According to DFT (r2SCAN), Hf5Fe4Rh (P4/mmm) has an average Bader volume of Hf of 13.9 Å³, an average Bader volume of Fe of 17.1 Å³ and an average Bader volume of Rh of 20.6 Å³.
According to DFT (r2SCAN), Pd8PtAl2 (C2/m, no. 12) has an average Bader volume of Pd of 16.5 Å³, an average Bader volume of Pt of 17.5 Å³ and an average Bader volume of Al of 5.8 Å³.
At the DFT (r2SCAN) level, Zr6FeZn2 (P-62m, no. 189) shows an average Bader volume of Zr of 18.7 Å³, an average Bader volume of Fe of 20.5 Å³ and an average Bader volume of Zn of 22.7 Å³.
According to r2SCAN+rVV10, Ba2MnAlTe5 (Cmc21) has an average Bader volume of Ba of 28.5 Å³, an average Bader volume of Mn of 14.9 Å³, an average Bader volume of Al of 8.5 Å³ and an average Bader volume of Te of 45.4 Å³.